PbBiO2Cl (Cmcm), -2% biaxial strain in the (100) plane / PBEsol / minimum optical phonon frequency ω_min at the Γ point (imaginary modes negative) 70.48 1/cm / average ε∞ 6.131 / n∞ (orientational average) 2.476
Heusler Ni2FeSi (Fm-3m) / r2SCAN / minimum optical phonon frequency ω_min at the Γ point (imaginary modes negative) 162.5 1/cm
CrMoN2 (P3m1) / PET-OMat-S (machine-learned potential) / minimum optical phonon frequency ω_min at the Γ point (imaginary modes negative) -75.45 1/cm
Li2MgI4 (P-42m) / PBE / minimum optical phonon frequency ω_min at the Γ point (imaginary modes negative) 41.98 1/cm